{"formula": "β-Si3N4(0001) with 6.0 OH and 6.0 NH per nm²", "case": "recoil ejection of N from the surface, kick along the outward normal to the N atom, which has 3 N-Si bonds to the surface and lies 1.18 Å below the highest atom, 1.50 nm² cell at 0 K", "xc": "PBEsol on r2SCAN geometries", "remark": "not checked against measurements", "rigid dissociation energy for loss of neutral N (no atoms relaxed) [eV]": 11.86}